Compound & Space group & Case & Theory & Remark & Result \\
\hline
SnSSe/PtSe2 heterobilayer (SnSSe on top, ordered S-Sn-Se from the bottom) at the midpoint between the AbC AcB and AbC BaC stackings & - & sites lettered from the bottom, anions in capitals, strained to a common lattice & LDA & not checked against measurements; rough, as the gap is nearly or fully closed & total energy relative to the AbC AcB stacking 14.82 meV per unit cell; vertical separation between the closest atomic planes of neighboring layers 2.869 Å; Δφ (electrostatic potential in vacuum, above minus below) 269.9 mV \\
4H-SiC(11-20) with an overlayer of SiO2 & - & Si atom (bonded to 2 O at 1.64 to 1.66 Å, 1 C at 1.97 Å and 1 Si at 2.52 Å; 1.3 Å from the defect's centre; 0.8 Å into the amorphous SiO2 from the interface) at an O vacancy with added H (charge -1; 0.8 Å into the amorphous SiO2 from the interface) in a stack & HSE06 & one small model of the interface; its carriers may lie in a trap of the stack's own; the passivant doesn't stay bonded at the defect & IAO partial charge on Si in the ground state 1.23 e \\
wurtzite GaN & P63mc & Cd on Ga's site next to a vacancy of Ga, net spin 1 μB at charge +1 and 0 μB at charge 0 & HSE06 & the same atoms are lower as another defect; such barriers missed their lab check, and real ones can be far lower & classical electron capture barrier at charge +1 from the configuration coordinate diagram 0.80 eV; Marcus electron-capture barrier, q = +1 0.98 eV; Marcus barrier for hole capture in charge state 0 0.08 eV \\
pentane-2,4-dionate on the Rh(100) surface & - & 1.82 nm² cell, acac: acetylacetonate & r2SCAN+rVV10//rev-vdW-DF2 & not checked against measurements & coverage-dependent average formation energy per adsorbate, θ = 0.6 nm⁻², relative to CH4, H2O and H2 in the gas phase 4.00 eV; coverage-dependent average formation energy per adsorbate, θ = 1.1 nm⁻², relative to CH4, H2O and H2 in the gas phase 3.91 eV; coverage-dependent average formation energy per adsorbate, θ = 1.7 nm⁻², relative to CH4, H2O and H2 in the gas phase 3.91 eV; coverage-dependent average formation energy per adsorbate, θ = 2.2 nm⁻², relative to CH4, H2O and H2 in the gas phase 3.96 eV; coverage-dependent average formation energy per adsorbate, θ = 2.8 nm⁻², relative to CH4, H2O and H2 in the gas phase 4.32 eV; coverage-dependent average formation energy per adsorbate, θ = 3.3 nm⁻², relative to CH4, H2O and H2 in the gas phase 4.57 eV \\
Al+Nb co-substituted HfO2 with the tetragonal P42/nmc structure (cation-site fractions: 6.25% Al, 6.25% Nb) & - & clamped to the polar phase's (001) plane at +2% biaxial strain, in its own lowest orientation, one quasi-random Hf28Al2Nb2O64 cell & PBEsol & the same calculation in r2SCAN+rVV10 missed its lab check; the tetragonal cell is distorted, and is tetragonal only on average & energy difference ΔE w.r.t. the monoclinic (m) film 94.8 meV per formula unit \\
corundum (Al2O3) & - & point defect Mo_Al, net spin 0 μB at charge -3 and 1 μB at charge -4, in a metastable form at charge -3 & HSE06 & a lower electronic state was found; an unsure charge correction; such values missed their lab check & reorganisation energy λ for q = -3, starting at the q = -4 equilibrium geometry 1.07 eV; Huang–Rhys factor in charge state -3, starting from the geometry of charge state -4 14; effective phonon energy ħΩ in charge state -3, along the -3/-4 configuration coordinate 65 meV; reorganisation energy λ for q = -4, starting at the q = -3 equilibrium geometry 1.07 eV; Huang–Rhys factor in charge state -4, starting from the geometry of charge state -3 14; effective phonon energy ħΩ in charge state -4, along the -3/-4 configuration coordinate 65 meV \\
the reactant complex of the gas-phase protolysis InF3 + CH3C(O)OH → In(CH3C(O)O)F2 + HF & - & singlet & ωB97X-D3(BJ) & - & H–F distance (bond formed in the reaction) 1.47 Å; MBO(H–F) for the bond formed during the reaction 0.19 \\
GaP (F-43m) with Cd on 6.25% of the Ga sites (1.5×10²¹ cm⁻³) & - & periodic array of neutral dopants, at the undoped r2SCAN lattice, no spin-orbit coupling & HSE06 on r2SCAN geometries & not checked against measurements & penetration of the Fermi level into the valence band of the impurity-free host with as many holes in a uniform negative background 0.346 eV \\
bare AlN (10-10) substrate & - & surface N atom (bonded to 3 Al, and to Hf of the adsorbate; 0.1 Å above the adsorbate-free surface's top heavy atom) beside intact adsorbed Hf(NMe2)4, coverage 0.59 per nm² & PBEsol ΔSCF on r2SCAN+rVV10 geometries & its lab check passed, but had no case like this; partly dissociated, with a bond stretched by over 18% & N 1s core-level binding energy (CLBE, from the surface's pre-adsorption vacuum level, aligned to one measured peak) 401.68 eV; nitrogen 1s core-electron binding energy shift (ΔCEBE) from the same level in the substrate 0.33 eV \\
Mg_Cu substitutional defect at the θ-CuAl2 (211) twin interface & - & 1.36 solute atoms per nm² & LAK + Landauer transport & the same calculation in r2SCAN missed its lab check on pure metals' clean boundaries; may include another fault beside the boundary; a lower, rearranged form isn't counted; may not be converged & ΔγGB (specific resistance change from the clean GB) 0.021 fΩ m²; resistance-area product 0.969 fΩ m²; ⟨R⟩, average electron reflection probability 47.4 %; Landauer conductance per unit area 0.4898 ×10¹⁵ S/m² \\
monoclinic (P21/c) Hf0.25Zr0.75O2 with Al on 12.5% of the cation sites and compensating vacancies on 3.12% of the O sites & - & stress-free, one quasi-random Zr21Hf7Al4O62 cell & r2SCAN+rVV10 & not checked against measurements & Hill-averaged bulk modulus 164 GPa; shear modulus G (VRH) 90 GPa \\
a parallel bilayer of MgCl2 on PtS2 in AbC CaB stacking & - & sites lettered from the bottom, anions in capitals, strained to a common lattice & optB86b-vdW & not checked against measurements & relative stacking energy (AbC AbC taken as zero) 59.80 meV per unit cell; vertical separation between the closest atomic planes of neighboring layers 3.642 Å; Δφ (electrostatic potential in vacuum, above minus below) 88.7 mV \\
amorphous In-Ga-Zn-O (In:Ga:Zn = 2:3:1) & - & O atom (bonded to 1 In and 2 Ga; 2.64 Å from the defect) at an O vacancy (charge 0; the missing O was bonded to 2 Ga and 1 Zn; nearest metals Ga at 0.9 Å, Ga at 2.0 Å, Zn at 2.2 Å, Zn at 2.9 Å and Ga at 3.2 Å) & r2SCAN & not checked against measurements; a learned potential made the glass; includes a lasting rearrangement of the glass; with the core hole its sign may differ & initial-state ΔBE(O 1s) vs. the O mean in the defect-free film 0.04 eV; O 1s binding energy shift in the initial-state approximation, relative to the same atom without the defect -0.02 eV \\
clean In2O3(111) slab with the bixbyite structure & - & reaction In* + iPrOH(g) → In(OiPr)* + H* (on O) at a top In atom (originally bonded to 5 O), 1.78 nm² cell & RPBE//r2SCAN+rVV10 & not checked against measurements; a state may be metastable & ligand-uptake reaction energy -0.49 eV \\
amorphous In-Ga-Zn-O (In:Ga:Zn = 1:4:1) & - & O atom (bonded to 1 In and 2 Ga; 2.51 Å from the defect) at an O vacancy holding two H (charge 0; as two H on metals; the missing O was bonded to 2 Ga and 1 Zn; nearest metals Ga at 1.8 Å, Ga at 2.4 Å, Zn at 2.6 Å, Ga at 3.0 Å and Ga at 3.6 Å) & LAK on r2SCAN geometries & such values missed their lab check; a learned potential made the glass; includes a lasting rearrangement of the glass & electric quadrupole coupling constant C_Q of the O-17 nucleus 4.44 MHz \\
the reaction Ir(acac)3* → Ir(CH3C(O)CC(CH3)O)(acac)2* + H* on Ir(211) precovered with 5.5 CH3 per nm² & - & 1.82 nm² cell, acac: acetylacetonate & optB88-vdW//rev-vdW-DF2 & the same calculation in rev-vdW-DF2 missed its lab check on clean surfaces' barriers & energy barrier for the surface reaction from the adsorbed initial state 1.01 eV; ΔETS relative to the clean surface (gas-phase reference for both) 2.21 eV \\
NbSi2 & P6_222, no. 180 & P at a vacancy trap on the Nb sublattice, P next to 4 Nb and 9 Si, host Si displaced off the lattice sites & r2SCAN & - & P vibrational energy ħω (lowest of three modes, frozen host lattice) 28 meV; P vibrational energy ħω (middle of three modes, frozen host lattice) 29 meV; energy of the highest of the three local vibrational modes of P in a frozen host lattice 36 meV \\
elementary step Hf(NH)Cl2* → HfCl2* + NH* on HfN(100) with mixed Hf/N termination & - & - & rev-vdW-DF2 & - & breaking Hf-N bond distance at the TS 3.42 Å; magnitude of the imaginary vibrational wavenumber at the saddle point, slab kept rigid 168 cm^-1; net charge on the adsorbate at the saddle point (Bader partitioning) -1.28 e; zero-point energy contribution to the forward activation barrier -0.03 eV \\
amorphous Ga-Zn mixed oxide with a molar Ga-to-Zn ratio of 1:2 & - & O atom (neighbours Ga at 1.87 Å (which has 4 O), Zn at 2.00 Å (4 O), Zn at 2.05 Å (4 O), Zn at 2.13 Å (4 O)), defect-free, quenched sample 7 & r2SCAN & not checked against measurements; a learned potential made the glass & initial-state ΔBE(O 1s) vs. the O mean in the defect-free film -0.07 eV \\
monoclinic ZrO2 & P21/c & As on O's site, on the O site with 3 Zr neighbours at a mean 2.09 Å, net spin 0 μB at charge +5 and 1 μB at charge +4, in a metastable form at charge +4 & r2SCAN & it has rearranged away from the named sites; one charge is never the lowest (negative U); this method missed its lab check & (4+/5+) defect level above the top of the valence band 2.03 eV; (4+/5+) defect level below the bottom of the conduction band 2.12 eV \\
amorphous In-Ga mixed oxide with a molar In-to-Ga ratio of 1:5 & - & In atom (bonded to 6 O; 3.76 Å from the defect) at an O vacancy holding one H (charge +1; as H on metal; the missing O was bonded to 3 Ga; nearest metals Ga at 1.9 Å, Ga at 2.1 Å, Ga at 2.4 Å, Ga at 3.4 Å and Ga at 3.6 Å) & r2SCAN & such values missed their lab check, which had only other elements; a learned potential made the glass; includes a lasting rearrangement of the glass & nuclear quadrupole interaction constant C_Q(¹¹⁵In) -133 MHz; EFG tensor asymmetry 0.18 \\
CuZn & Pm-3m, no. 221 & in shear on (112) along [-1-11], other stresses relaxed & r2SCAN & this method missed its lab check; so low a stress is rough, and there may be a later peak & ideal shear strength (first maximum of the true stress) 0.61 GPa; normalized ideal shear strength τ_max/G 0.051 \\
rearranged form of fluorinated rutile TiO2(110), with terminal F and bridging F & - & recoil ejection of F from the surface, kick along the outward normal to the F atom, which has 1 F-Ti bond to the surface and is outermost, 1.15 nm² cell at 0 K & r2SCAN & - & d(F–Ti) for the bond to the surface before the kick 1.76 Å; pre-recoil Bader charge QB of the F that receives the kick -0.56 e; average QTAIM charge of the Ti atoms directly bonded to it before the impulse 2.36 e \\
OsAl & Pm-3m & free-standing 0.45 nm diameter [110] nanowire, 5 atoms per repeat, as Al3Os2, 300 K, current along the wire & RPBE on rescaled r2SCAN geometries & not checked against measurements; partly reconstructed from the ideal cut & ballistic-limit conductance (chemical potential shift Δμ = -0.2 eV) 1.99 G₀; ballistic-limit conductance (chemical potential shift Δμ = -0.1 eV) 2.16 G₀; ballistic-limit conductance (chemical potential shift Δμ = +0.1 eV) 2.50 G₀; ballistic-limit conductance (chemical potential shift Δμ = +0.2 eV) 2.45 G₀ \\